Calculated properties

Calculations on TaWMoAs3 (R3) with HSE06 yield an average DOS within approximately ±0.2 eV of the Fermi level of 0.470 states/eV per atom.